DFT results

Within ωB97M-V//r2SCAN+rVV10 with a CCSD(T) cluster correction, the etch step (*O)3Si(OH) + HF(g) → (*O)3SiF + H2O(g) (HF replacing OH) on amorphous SiO2 surface with an OH density of 4.1 nm⁻² (Si site with initial Si–O bond lengths of 1.60, 1.63, 1.64 and 1.64 Å, cell area 1.45 nm²) (remark: not checked against measurements; one patch of a glass that a learned potential made; one site of one small amorphous model; the surface is metastable, as it has a lower form) is found to have an initial-state adsorption energy E_ads (negative values indicate binding) of -0.47 eV, an overall reaction energy, separated reactants to separated products of -0.23 eV, a reaction energy from the separated reactants to the adsorbed products, before desorption of -0.53 eV and a ΔE_des of the gaseous product of 0.30 eV. Within rev-vdW-DF2//r2SCAN+rVV10, the reaction O-H* + Hf(NEtMe)4 → O-Hf(NEtMe)3* + HNEtMe (first ligand exchange) on hydroxylated monoclinic HfO2(001), with 7.6 bridging OH per nm² (1.06 nm² cell) (remark: not checked against measurements; crowded by its periodic images) is found to have a binding energy before reaction (negative if bound) of -1.78 eV. The etch step (*Si)2(*SiH)SnH + HCl(g) → (*Si)2SnHCl + *SiH2 (HCl breaking the Sn-Si dimer bond; Sn in place of the reacting Si atom) on hydrogen-passivated Si(100)-2×1 surface with one hydrogen atom on each dimer atom (A_cell = 1.18 nm²) was studied in r2SCAN+rVV10 (remark: not checked against measurements), where its binding energy of the reactant to the surface (negative if bound) equals -0.15 eV and its energy of reaction (infinitely separated reactants to product) equals -0.64 eV. Within r2SCAN+rVV10, the reaction N-H* + Ti(OiPr)4 → N-Ti(OiPr)3* + iPrOH (first ligand exchange) on β-Si3N4(0001) surface with 6.0 NH2/nm² and 6.0 NH/nm² (in-plane supercell area 1.50 nm²) (remark: not checked against measurements) is found to have a binding energy before reaction (negative if bound) of -1.07 eV, a reaction energy ΔE, separated reactants → separated products of 0.05 eV, a best-site reaction energy including product desorption, from separated reactants to separated products (best of the sites found) of -0.07 eV, a reaction energy from separated reactants to adsorbed products, before desorption of -0.53 eV and an energy of desorption of the gaseous product of 0.58 eV. The ligand transfer F* + AlCl(CH3)2 → Cl* + AlF(CH3)2, which hands Cl to a top Hf atom (originally bonded to 6 F) on HfF4(100) (1.52 nm² cell) was studied in r2SCAN+rVV10 (remark: not checked against measurements), where its initial-state adsorption energy E_ads (negative values indicate binding) equals -1.85 eV, its overall reaction energy, separated reactants to separated products equals 0.02 eV, its reaction energy from the separated reactants to the adsorbed products, before desorption equals -1.81 eV and its ΔE_des of the gaseous product equals 1.83 eV. The reaction B(CH3)3(g) → B(CH3)2* + CH3* (dissociative adsorption) at two neighbouring atoms of a step's edge (bare Si and bare Si) on stepped 4H-SiC(000-1) surface with bilayer steps, H-terminated except at the reaction site (in-plane supercell area 2.62 nm²) was studied in r2SCAN+rVV10 (remark: not checked against measurements; a structure isn't fully relaxed; its electronic state is in doubt), where its binding energy before reaction (negative if bound) equals -1.05 eV and its E_rxn (product vs. separated reactants) equals -2.43 eV. Within HSE06-D3(BJ)//r2SCAN+rVV10, the etch step (*Ge)2(*GeBr)GeBr + HBr(g) → (*Ge)2GeBr2 + *GeHBr (HBr breaking the Ge-Ge dimer bond) on bromine-passivated Ge(100)-2×1 surface with one bromine atom on each dimer atom (A_cell = 1.28 nm²) (remark: not checked against measurements) is found to have a binding energy of the reactant to the surface (negative if bound) of -0.23 eV and an energy of reaction (infinitely separated reactants to product) of 0.34 eV. The etch step (*Ge)(*GeH)(*Si)SiF + HF(g) → (*GeH)(*Si)SiF2 + *GeH (HF breaking the Si-Ge back bond) on Si0.5Ge0.5(100)-(2×1), with one H on each dimer atom (at the Si that starts bonded to F at 1.61, Si at 2.36, Ge at 2.39 and Ge at 2.46 Å, whose 2.39 Å bond breaks, 1.22 nm² cell) was studied in HSE06-D3(BJ)//r2SCAN+rVV10 with a ωB97M-V cluster correction (remark: not checked against measurements; one random arrangement of the alloy), where its binding energy of the reactant to the surface (negative if bound) equals -0.34 eV and its energy of reaction (infinitely separated reactants to product) equals -0.67 eV.